Simulation summary

HgLa$_5$Te$_4$ (I4/m) by r²SCAN+rVV10 (remark: 89% if the elements aren't told apart) -> area fraction of the dominant facet family in the Wulff shape 56 %
ScZrN2 (P4/mmm) by DFT (r2SCAN) (remark: 100% if the elements aren't told apart) -> area fraction of the dominant facet family in the Wulff shape 68 %
Sc$_3$BiTe$_2$ (Immm) by r²SCAN+rVV10 (remark: 100% if the elements aren't told apart) -> area fraction of the dominant facet family in the Wulff shape 67 %
Cd$_2$AgLi$_9$ (P$\bar{1}$) by r²SCAN+rVV10 (remark: 17% if the elements aren't told apart) -> area fraction of the dominant facet family in the Wulff shape 12 %
GaAg$_3$Ca$_2$ (Cm) by DFT (r2SCAN) (remark: 33% if the elements aren't told apart) -> area fraction of the dominant facet family in the Wulff shape 17 %
Hf3ZrO (Cm) by DFT (r2SCAN) (remark: 39% if the elements aren't told apart) -> area fraction of the dominant facet family in the Wulff shape 20 %
Sc3ZrO (Cm) by r²SCAN+rVV10 (remark: 43% if the elements aren't told apart) -> area fraction of the dominant facet family in the Wulff shape 23 %
In$_4$SbTe$_3$ (I4/mmm) by r²SCAN+rVV10 (remark: 82% if the elements aren't told apart) -> area fraction of the dominant facet family in the Wulff shape 55 %
GaCoFe$_3$ (R$\bar{3}$m) by DFT (r2SCAN) (remark: 52% if the elements aren't told apart) -> area fraction of the dominant facet family in the Wulff shape 29 %
Co$_2$CrTi$_3$ (Cmmm) by DFT (r2SCAN) (remark: 70% if the elements aren't told apart) -> area fraction of the dominant facet family in the Wulff shape 39 %
Sc5AsS4 (Immm) by DFT (r2SCAN) (remark: 100% if the elements aren't told apart) -> area fraction of the dominant facet family in the Wulff shape 67 %
Y2TiN3 (Immm) by DFT (r2SCAN) (remark: 96% if the elements aren't told apart) -> area fraction of the dominant facet family in the Wulff shape 62 %
GaCo$_4$Fe (C2/m) by DFT (r2SCAN) (remark: 74% if the elements aren't told apart) -> area fraction of the dominant facet family in the Wulff shape 29 %
Hg2ZnTe3 (Cc) by r²SCAN+rVV10 -> area fraction of the dominant facet family in the Wulff shape 33 %, equilibrium morphology sphericity 0.905
HgPm$_4$Se$_3$ (I4/mmm) by DFT (r2SCAN) (remark: 100% if the elements aren't told apart) -> area fraction of the dominant facet family in the Wulff shape 67 %
ReNb$_2$Ta$_3$ (Cmmm) by DFT (r2SCAN) (remark: 61% if the elements aren't told apart) -> area fraction of the dominant facet family in the Wulff shape 38 %
MoNb$_5$ (P4/mmm) by r²SCAN+rVV10 (remark: 56% if the elements aren't told apart) -> area fraction of the dominant facet family in the Wulff shape 36.5 %
La4As3Se (I4/mmm) by r²SCAN+rVV10 (remark: 100% if the elements aren't told apart) -> area fraction of the dominant facet family in the Wulff shape 67 %
Hf$_3$LiN$_4$ (I4/mmm) by r²SCAN+rVV10 (remark: 97% if the elements aren't told apart) -> area fraction of the dominant facet family in the Wulff shape 67 %